According to DFT-PBEsol, Co2NiAg3 [P3m1] (-1% biaxial strain in the (0001) plane) has a density of states within about 0.2 eV of the Fermi level of 0.997 states/eV per atom, a spin polarisation near the Fermi level of -68.43 %, a largest spin moment on one atom of 1.755 μB and a mean in-plane stress, positive in tension of -3.444 GPa.